First-principles data

MACE-MPA-0 (machine-learned potential) predicts that trigonal C4Si3Zr (P3m1, #156) has a c11 of 300.9 GPa, a c12 of 116.5 GPa, a c13 of 112.9 GPa, a c33 of 393.9 GPa and a c44 of -12.02 GPa. GGA-PBEsol gives cubic In4NSb3 (P-43m, #215) a volume of 29 A^3/atom.